First-principles data

| compound | symmetry | case | observed | functional | remark | heat of formation [eV/atom] |
|---|---|---|---|---|---|---|
| BaNi2GeAs | C2/m | C2/m order with 56% unlike pairs | - | PBEsol | - | -0.59 |
| Mg2ScBiO6 | P4/mmm, no. 123 | - | - | PBE | - | -1.66 |
| Ge2Sc2Se5 | P-3m1, no. 164 | - | - | rev-vdW-DF2 | - | -1.03 |
| FePtNi2 | P3m1, no. 156 | - | - | PBE | - | -0.01 |
| TiTaCN | P4/mmm, no. 123 | - | - | PBE | - | -1.07 |
| fluorite-type ScH2 | - | - | formation enthalpy = -200 kJ/mol, or -0.691 eV/atom | rev-vdW-DF2 | - | -0.73 |
| V2ZnAl | P4/mmm, no. 123 | - | - | PBE | doubtful: it includes the strain energy of another functional's geometry | -0.12 |
| NiPd | R-3m, no. 166 | - | - | SevenNet-l3i5 (machine-learned potential) | - | 0.06 |
| GaAlN2 | P3m1 | - | - | MACE-MPA-0 (machine-learned potential) | - | -0.99 |
| Ba3Mg2ZnB3O9F3 | R3, no. 146 | - | - | PBE | - | -2.83 |
| Y3InN4 | R-3m, no. 166 | - | - | LDA | - | -1.59 |
| Ga4SnO8 | C2/m, no. 12 | - | - | RPBE | doubtful: it includes the strain energy of another functional's geometry | -1.56 |
| La2PbHfO6 | R-3, no. 148 | - | - | r2SCAN+rVV10 | - | -3.19 |
| MgGaP2C2 | Pmm2 | - | - | PET-OMAD-S (machine-learned potential) | - | 0.20 |
| ordered K0.6Na0.4Br | I4/mmm, no. 139 | - | - | PBE | - | -1.73 |
| ordered WSe0.5Te1.5 | P3m1, no. 156 | - | - | PBE | doubtful: it includes the strain energy of another functional's geometry | -0.10 |